formula & space group & system & method & remark & formation enthalpy [eV] \\
\hline
platinum bismuth sulfide (Pt3Bi2S2) & I213, No. 199 & neutral V_Bi defect, 28-atom supercell, elemental reference states & r²SCAN & doubtful: it includes the strain energy of another functional's geometry & 1.35 \\
GaAlNAs & P3m1 & neutral Ga-on-N antisite, 36-atom cell, from the pure elements & PBE+D3(BJ) & doubtful: it includes the strain energy of another functional's geometry & 2.20 \\
ordered Ge1.5Si1.5N4 & R3, No. 146 & neutral V_Si defect, 28-atom supercell, elemental reference states & SevenNet-l3i5 (machine-learned potential) & - & 10.08 \\
Sr-Ca-Hg-Sn compound SrCa3Hg2Sn2 & P-4m2, No. 115 & neutral Ca_Hg defect, 32-atom supercell, elemental reference states & GGA-PBE & - & 0.89 \\
ZrBr3 & P63/mcm & neutral Zr vacancy, 24-atom cell, Zr-rich & PBE+D3(BJ) & - & 1.35 \\
L1₁-ordered CuPt & - & neutral V_Pt defect, Pt-rich case, periodic cell with 32 atoms & GGA-PBE & - & 1.80 \\
In2SeS & P3m1 & neutral In vacancy (site 3 of 4), 32-atom cell, from the pure elements & PET-OMat-S+D3(BJ) (machine-learned potential) & - & 2.45 \\
LiAu2 & P-3m1 & neutral Au vacancy, under +1.2% of biaxial strain in the (0001) plane ({111} on the underlying cubic axes), 27-atom cell, Li-rich & GGA-PBEsol & - & 0.54 \\
TiHfCN & R3m & neutral C vacancy, 28-atom cell, from the pure elements & GGA-PBEsol & - & 1.31 \\
lautite (CuAsS) & Pnma & neutral As vacancy, 24-atom cell, from the pure elements & PET-MAD-S 1.6 (machine-learned potential) & - & 1.54 \\
ordered Ga0.25Al0.75As & Amm2, No. 38 & neutral Ga_i defect, 64-atom supercell, elemental reference states & r²SCAN & doubtful & 3.20 \\
ordered GaTe0.75Se0.25 & P3m1, No. 156 & neutral Ga_Te defect (site 2 of 3), 32-atom supercell, elemental reference states & vdW-DF & doubtful: it includes the strain energy of another functional's geometry & 1.72 \\